Calculated properties

compound & space group & case & theory & V/N [Å^3/atom] \\
\hline
Ag12CuAu & Cmmm & +1% uniaxial strain along [100] & GFN1-xTB (tight binding) & 18.6 \\